formula & symmetry & case & theory & remark & result \\
\hline
Cu$_3$Ti$_2$ & #129 & - & LDA & - & DOS within ~0.4 eV of E$_F$ 0.597 states/eV per atom; spin polarisation of the electronic states near the Fermi level 1.12 %; max. atomic spin moment m$_s$ 0.134 Bohr magnetons \\
HfScRu & Pmmm & 1 + 1 superlattice & rSCAN & - & DOS within ~0.4 eV of E$_F$ 0.762 states/eV per atom \\
NiRh$_2$ScB & #123 & - & OFR2 & doubtful: the average over energy may be far from the value at the Fermi level itself, and can even change the other way & DOS within ~0.4 eV of E$_F$ 0.182 states/eV per atom \\
Pd6SeS & C2/m & 2 + 2 superlattice & TASK & - & DOS within ~0.4 eV of E$_F$ 0.477 states/eV per atom \\
CrMn & #221 & (1+1) SL & LDA & - & DOS within ~0.4 eV of E$_F$ 1.550 states/eV per atom; max. atomic spin moment m$_s$ 0.000 Bohr magnetons \\
Ni$_3$Cu$_3$Rh$_2$ & #59 & (2+2) SL & r²SCAN & - & DOS within ~0.4 eV of E$_F$ 0.976 states/eV per atom; spin polarisation of the electronic states near the Fermi level -46.49 %; max. atomic spin moment m$_s$ 0.784 Bohr magnetons \\
RhSr$_2$ & #225 & - & PBEsol & - & DOS within ~0.4 eV of E$_F$ 0.711 states/eV per atom \\
TaNbV4 & F-43m & - & PBEsol & - & DOS within ~0.4 eV of E$_F$ 1.292 states/eV per atom \\
ordered Hf$_{0.25}$Zr$_{0.25}$Ti$_{0.5}$Te$_2$ & #10 & (1+1) SL & vdW-DF-C09 & - & DOS within ~0.4 eV of E$_F$ 0.444 states/eV per atom \\
Al$_2$Ni$_4$Ir$_2$C & #123 & - & LDA & - & DOS within ~0.4 eV of E$_F$ 0.396 states/eV per atom \\
NbNiGe & Pnma & - & PBEsol & - & DOS within ~0.4 eV of E$_F$ 0.615 states/eV per atom \\
orthorhombic TiNiSi & Pnma & - & PBEsol & - & DOS within ~0.4 eV of E$_F$ 0.528 states/eV per atom \\
PtMnFe$_2$ & #187 & - & optB88-vdW & - & DOS within ~0.4 eV of E$_F$ 1.234 states/eV per atom; spin polarisation of the electronic states near the Fermi level -15.73 %; max. atomic spin moment m$_s$ 3.076 Bohr magnetons \\
Hf$_4$C & #221 & - & LDA & - & DOS within ~0.4 eV of E$_F$ 1.091 states/eV per atom \\
GaAl$_2$WTiHf & #8 & (1+1) SL & LDA & - & DOS within ~0.4 eV of E$_F$ 0.684 states/eV per atom \\
PbAgSm & #186 & - & PBEsol & - & DOS within ~0.4 eV of E$_F$ 3.014 states/eV per atom; spin polarisation of the electronic states near the Fermi level 82.64 %; max. atomic spin moment m$_s$ 5.629 Bohr magnetons \\
Zr2TaSb & P4/mmm & - & SCAN & - & DOS within ~0.4 eV of E$_F$ 0.646 states/eV per atom \\
GaCo$_2$Ge & #225 & - & LDA & - & DOS within ~0.4 eV of E$_F$ 0.634 states/eV per atom; spin polarisation of the electronic states near the Fermi level 0.88 %; max. atomic spin moment m$_s$ 0.573 Bohr magnetons \\
MoTi$_4$ & #87 & - & PBEsol & - & DOS within ~0.4 eV of E$_F$ 1.494 states/eV per atom \\
ordered Hf$_{0.5}$Ti$_{0.5}$PdNiAl & #115 & (1+1) SL & HSE06 & - & DOS within ~0.4 eV of E$_F$ 0.451 states/eV per atom \\
NiCoIr$_2$Cr$_2$ & #2 & (2+2) SL & LDA & - & DOS within ~0.4 eV of E$_F$ 0.942 states/eV per atom \\
GaPdLaN & #129 & - & BEEF-vdW & - & DOS within ~0.4 eV of E$_F$ 0.356 states/eV per atom \\
Mg2YSi2 & I4/mmm & - & WC & - & DOS within ~0.4 eV of E$_F$ 0.419 states/eV per atom \\
Pu2Ir3Rh3B4 & P6/mmm & 1 + 1 superlattice & WC & - & DOS within ~0.4 eV of E$_F$ 1.043 states/eV per atom; spin polarisation of the electronic states near the Fermi level 73.60 %; max. atomic spin moment m$_s$ 4.873 Bohr magnetons \\